First-principles data

tetragonal Ge4HfNi4Pd2V [I4mm, no. 107] was studied in MS2 (remark: doubtful: it includes the strain energy of another functional's geometry), where its mixing energy relative to HfPdNi2Ge2 and VPdNi2Ge2 in the P4mm structure equals 10.40 meV per atom.